{"formula": "N3TaZn2", "sg": "C2/m", "xc": "PBEsol", "average distance d_avg from Zn to the 6 nearest atoms [Å]": 2.220}
{"formula": "Ag2O6TeZn2", "sg": "C2/m", "xc": "r2SCAN", "average distance d_avg from Zn to the 6 nearest atoms [Å]": 2.122}
{"formula": "Ca2Cu5Ge4Zn7", "sg": "Fmm2", "xc": "r2SCAN", "average distance d_avg from Zn to the 6 nearest atoms [Å]": 2.555}